Calculated properties

intermediate of the gas-phase ligand exchange Sc(N(CH3)2)3 + AlCl3 → Sc(N(CH3)2)2Cl + Al(N(CH3)2)Cl2, singlet spin state, old bonds retained alongside the new | ωB97X-D3(BJ) | distance between the Al and N atoms that become bonded in the reaction 1.88 Å | Al–N Mayer BO (bond made in the reaction) 0.76
first TS in the Al-N bond-breaking reaction of HF₂⁻(aq) with the AlN model cluster Al(NH₂)₂(NH₃)-NHAl(NH₂)₂(NH₃), 3 further explicit waters, etchant at 1 mol/L, a path on which the metal first binds the new group; at this point: Al-F forms | B3LYP-D4/C-PCM | r(Al–N_leaving) 1.976 Å | imaginary frequency (absolute value) 116 1/cm | interatomic distance r(Al-F) for the developing bond 2.640 Å | entering group–reaction centre–leaving group angle 91 deg